Simulation summary

## orthorhombic Ca6PtRh in Amm2, neutral Ca vacancy defect (site 1 of 4), 24 atoms per supercell
DFT-r2SCAN results
largest shift of a host atom: 0.327 Å

## tetragonal Ge3Ir4La2Ti in P-4m2, neutral La self-interstitial, 30 atoms per supercell
DFT-r2SCAN results
largest shift of a host atom: 1.848 Å

## WAl3 in C2/m, neutral H interstitial, 32-atom cell
DFT-r2SCAN results
largest shift of a host atom: 0.117 Å

## Rh2MoO6 in P42/mnm, neutral O interstitial, 36-atom cell
DFT-r2SCAN results
largest shift of a host atom: 0.678 Å

## orthorhombic Cu3Pd13 in Amm2, neutral interstitial C atom, 32 atoms per supercell
DFT-r2SCAN results
largest shift of a host atom: 0.071 Å

## tetragonal Ir5P2Sc2 in P4/mmm, neutral Ir self-interstitial, 36 atoms per supercell
DFT-r2SCAN results
largest shift of a host atom: 0.434 Å

## trigonal Ba3Fe2O9Sr in P-3m1, neutral Fe vacancy defect, 45 atoms per supercell
DFT-r2SCAN results
remark: not the ground state
largest shift of a host atom: 0.397 Å

## monoclinic ordered CdS0.6Se0.4 in C2, neutral S self-interstitial, 30 atoms per supercell
DFT-HSE06 results
largest shift of a host atom: 1.103 Å

## monoclinic BeS4Te3Zn6 in Cm, neutral Be self-interstitial, 28 atoms per supercell
DFT-r2SCAN results
largest shift of a host atom: 2.001 Å

## La3GeN in C2/m, neutral H interstitial, 30-atom cell
DFT-r2SCAN results
largest shift of a host atom: 0.344 Å

## Ga3Al2N2As3 in Cm, neutral Ga vacancy (site 3 of 3), 40-atom cell
DFT-r2SCAN results
largest shift of a host atom: 0.989 Å

## cubic OY3Zr in Pm-3m, neutral Y self-interstitial, 40 atoms per supercell
DFT-r2SCAN results
largest shift of a host atom: 1.886 Å

## tetragonal Al5LaRh in P4/mmm, neutral interstitial H atom, 28 atoms per supercell
DFT-r2SCAN results
largest shift of a host atom: 0.275 Å

## trigonal RhZn15 in P312, neutral interstitial C atom, 48 atoms per supercell
DFT-r2SCAN results
largest shift of a host atom: 0.176 Å

## tetragonal AsPd2SiSr in I4mm, neutral Pd self-interstitial, 25 atoms per supercell
DFT-r2SCAN results
largest shift of a host atom: 0.429 Å

## trigonal CN5Nb4V2 in P3m1, neutral interstitial O atom, 48 atoms per supercell
DFT-r2SCAN results
largest shift of a host atom: 0.637 Å